Computed values

r2SCAN+rVV10//rev-vdW-DF2 gives CH3N(CH)CH2CH2N(CH3)CH3* dissociation to CH3N(C)CH2CH2N(CH3)CH3* + H* on the NiAl(110) surface exposing both Al and Ni (remark: the same calculation in rev-vdW-DF2 missed its lab check) an activation energy from the adsorbed reactant of 0.72 eV. rev-vdW-DF2 predicts that the SiO* → O* + Si* step on silicon-terminated CoSi2(111) (remark: this method missed its lab check) has an activation energy from the adsorbed reactant of 1.05 eV and an E_TS − E(gas-phase reactant) of -1.38 eV. r2SCAN+rVV10//rev-vdW-DF2 predicts that the reaction Al(CH3)BrCl* → Al(CH3)Br* + Cl* on Al-terminated Al3Ti(110) (remark: the same calculation in rev-vdW-DF2 missed its lab check) has an activation energy from the adsorbed reactant of 0.25 eV and an E_TS − E(gas-phase reactant) of -1.67 eV. r2SCAN+rVV10//rev-vdW-DF2 gives the reaction SiH3SiH2* → SiH3* + SiH2* on Mo/Si-terminated tetragonal MoSi2(110) (remark: the same calculation in rev-vdW-DF2 missed its lab check; an adsorbate has partly split) an activation energy from the adsorbed reactant of 0.64 eV. optB88-vdW//rev-vdW-DF2 predicts that the decomposition of surface-bound CH3CH(CH3)OH to surface-bound CH3CH(CH2)OH and hydrogen adatom on Ru(0001) (remark: the same calculation in rev-vdW-DF2 missed its lab check) has an activation energy from the adsorbed reactant of 0.71 eV and an E_TS − E(gas-phase reactant) of -0.25 eV. RPBE//rev-vdW-DF2 gives the reaction Ti(CH3C(CH3)O)* → Ti* + CH3C(CH3)O* on Si-terminated C49-TiSi2(021) (axes a < c < b) (remark: the saddle has no imaginary mode on a rigid slab) an activation energy from the adsorbed reactant of 1.30 eV. r2SCAN+rVV10//rev-vdW-DF2 gives C2H4* dissociation to CH2CH* + H* on the CoAl(110) surface exposing both Al and Co (remark: the same calculation in rev-vdW-DF2 missed its lab check; the slab's lower magnetic state isn't used) an activation energy from the adsorbed reactant of 0.30 eV and an E_TS − E(gas-phase reactant) of -1.39 eV. RPBE//rev-vdW-DF2 gives the decomposition of surface-bound CH3O to surface-bound CH3 and oxygen adatom on Ir(111) an activation energy from the adsorbed reactant of 1.41 eV.